Within r2SCAN with semicore states, an O atom (bonded to 3 In and 1 Zn at 2.04 to 2.23 Å) in underdense amorphous InGaZnO4 of density 4.75 g/cm³ (defect-free, quenched sample 7) (remark: such values missed their lab check; a learned potential made the glass) is found to have a ¹⁷O C_Q of 2.59 MHz.